{"formula": "Mg5SrP4", "sg": "P-3m1", "case": "(11-20)-oriented surface, film thickness 8.4 Å", "xc": "r2SCAN", "calculated smallest direct gap [eV]": 1.801}
{"formula": "UIr3B2", "sg": "P6/mmm", "case": "Fe substituting for Ir, 1 in 18", "xc": "PBEsol", "remark": "doubtful", "lattice constant a [Å]": 5.386, "lattice constant c [Å]": 3.112, "mean distance from the doped site to its 4 nearest neighbours [Å]": 2.118, "change in volume per atom [%]": -1.132}
{"formula": "Cu2Ti", "sg": "P6/mmm", "case": "Ti-site Nb (NbTi), substitution level 1/9", "xc": "HSE06", "substitution energy [eV]": 0.0}
{"formula": "SnPt2Ca2", "sg": "Immm", "case": "(100)-oriented surface, film thickness 4.4 Å", "xc": "PET-MAD-S 1.6 (machine-learned potential)", "surface energy [J/m²]": 0.9}
{"formula": "La2O", "sg": "P4/mmm", "xc": "PBEsol", "density of states within about 0.4 eV of the Fermi level [states/eV per atom]": 0.887}
{"formula": "NiPtY", "sg": "P-62m", "case": "(10-10)-oriented surface, film thickness 11.7 Å", "xc": "r²SCAN+rVV10", "work function [eV]": 3.4}
{"formula": "Ni3Co4", "sg": "P63/m", "case": "(0001)-oriented surface, film thickness 5.9 Å", "xc": "r2SCAN", "work function [eV]": 4.9}
{"formula": "Ag6GeSO8", "sg": "I41/amd", "case": "Ag-site Mg (MgAg) (4-fold site), substitution level 1/12", "xc": "r2SCAN", "calculated widest gap near the Fermi level [eV]": 0.301, "calculated gap between filled and empty levels [eV]": 0.000}
{"formula": "Ru6WTi5", "sg": "Immm", "case": "(001)-oriented surface, film thickness 19.4 Å", "xc": "HSE06", "density of states within about 0.2 eV of the Fermi level [states/eV per atom]": 0.412}
{"formula": "Cu2CdSnTe4", "sg": "I-42m", "case": "Al substituting for Cd, 1 in 4", "xc": "r2SCAN", "lattice constant a [Å]": 6.254, "lattice constant c [Å]": 12.33, "mean distance from the doped site to its 4 nearest neighbours [Å]": 2.653, "change in volume per atom [%]": -0.365}
{"formula": "MnTiO4", "sg": "I-4m2", "case": "(100)-oriented surface, film thickness 3.7 Å", "xc": "HSE06", "calculated band gap [eV]": 2.5}
{"formula": "K2Li3Br5", "sg": "C2/m", "case": "(010) surface, 4.2 Å film", "xc": "HISS", "calculated smallest direct gap [eV]": 6.149}
{"formula": "BaCaCuO3", "sg": "C2/m", "xc": "BEEF-vdW", "remark": "doubtful: it includes the strain energy of another functional's geometry", "energy of formation [eV per atom]": -2.1}
{"formula": "nickel(II) selenide", "sg": "P-3m1", "case": "freestanding sheet, 2 layers thick", "xc": "HSE06", "density of states within about 0.2 eV of the Fermi level [states/eV per atom]": 0.557}
{"formula": "Cd4STe3", "sg": "Pmm2", "case": "S-site Cl (ClS), substitution level 1/4", "xc": "HSE06", "calculated widest gap near the Fermi level [eV]": 1.222, "calculated gap between filled and empty levels [eV]": 0.000}
{"formula": "Ni2LaMgAs2", "sg": "C2/m", "case": "Mg-site Pb (PbMg), substitution level 1/4", "xc": "PET-OMat-S (machine-learned potential)", "substitution energy [eV]": 2.3}
{"formula": "UAsS", "sg": "P4/nmm", "case": "(100)-oriented surface, film thickness 9.5 Å", "xc": "PBEsol", "density of states within about 0.2 eV of the Fermi level [states/eV per atom]": 1.801, "spin polarisation near the Fermi level [%]": 83.10, "largest spin moment on one atom [μB]": 1.954}
{"formula": "ScGa2AlN4", "sg": "Amm2", "case": "neutral Al vacancy, 32-atom cell", "xc": "r²SCAN+D3(BJ)-ATM", "net spin moment of the cell [μB]": 3, "largest spin moment on one atom [μB]": 0.604}
{"formula": "CuInTe2", "sg": "R3m", "case": "neutral Cu interstitial, 28-atom cell, from the pure elements", "xc": "HSE06", "remark": "doubtful: it includes the strain energy of another functional's geometry", "defect formation energy [eV]": 0.8}
{"formula": "La4Mg3Ge", "sg": "P4/mmm", "case": "(110)-oriented surface, film thickness 11.1 Å", "xc": "r2SCAN", "work function [eV]": 3.2}
{"formula": "SrGeF", "case": "(11-20) slab, roughly 8 angstroms thick, using the ordered phase's crystallographic axes", "xc": "HSE06", "electron affinity [eV]": 2.7}
{"formula": "InNb3", "sg": "Pm-3n", "case": "Nb-site Sc (ScNb), substitution level 1/24", "xc": "r²SCAN+rVV10", "substitution energy [eV]": -0.3}
{"formula": "Ti3S4Se2", "sg": "P3m1", "case": "Se-site P (PSe) (site 2 of 2), substitution level 1/8", "xc": "r²SCAN+D3(BJ)", "density of states within about 0.4 eV of the Fermi level [states/eV per atom]": 0.223}
{"formula": "Ca3SrGe2", "sg": "Pmc21", "case": "(110)-oriented surface, film thickness 8.5 Å", "xc": "r²SCAN+D3(BJ)-ATM", "ionization potential [eV]": 2.5}